First-principles data

formula  symmetry  method  shortest Si–X distance (X in the first shell) [Å]  distance from Si to its farthest first-shell neighbor [Å]
monoclinic SnSi4Ge2C  Pm  r2SCAN  1.887  2.541
CoAlSi  P21/m  r2SCAN  2.248  2.806